DFT results

With TASK, we obtain for ordered Hf0.5Zr0.5S1.25Se0.75 (Pm, No. 6) a computed maximum gap around the Fermi energy of 1.137 eV and a computed energy of the lowest unoccupied state relative to the highest occupied state of 1.137 eV.

With DFT-PBEsol, we obtain for ordered GaP0.25As0.5Sb0.25 (P-4m2, No. 115) a computed maximum gap around the Fermi energy of 0.304 eV and a computed energy of the lowest unoccupied state relative to the highest occupied state of 0.304 eV.